Simulation summary

## O3 on hydroxylated MgO(111) (13.1 μ-OH per nm²), molecular adsorption, coverage 1.09 nm⁻²
r2SCAN+rVV10 results
remark: the gap nearly closes, so it's sensitive to the cell and method
minimum H-bond length, surface O-H···O (H···acceptor distance): 1.99 Å
largest-magnitude change in O-O bond length on adsorption (signed): 0.044 Å